compound  case  functional  largest F-Sn-F angle [degrees]
gaseous SnMeF3⁻  doublet, anion of: trifluoro(methyl)tin  ωB97X-D3(BJ)  164
gaseous SnF3Br⁻  doublet, anion of: bromotrifluorotin  ωB97X-D3(BJ)  99